Computed values

[r2SCAN] hexagonal InNi2, 10 GPa: lattice parameter along the a axis = 4.195 Å, lattice parameter c = 5.082 Å, volumetric mass density = 9.957 g/cm^3, average nearest-neighbor distance ⟨dNN⟩ = 2.462 Å, mean bond length between the In site and its 11 nearest neighbours = 2.614 Å; vs experimental value: InNi2 (ε, NiAs (B8) type, P63/mmc) at ambient pressure: a = 4.179, c = 5.131 Å (33.3 at.% In)